scandium trialuminide (Pm-3m), random distribution of Cl on the Al sublattice, defect-to-lattice-site ratio 5.8:100, corresponding to 8% of the aluminum positions by DFT (PBEsol) (remark: many defects may have changed form on relaxing) -> d_min(Cl–Cl) 2.82 angstrom, shortest Cl–Sc distance 2.54 angstrom, shortest Cl–Al distance 2.39 angstrom, d_min(Sc–Sc) 3.58 angstrom, shortest Sc–Al distance 2.77 angstrom, d_min(Al–Al) 2.67 angstrom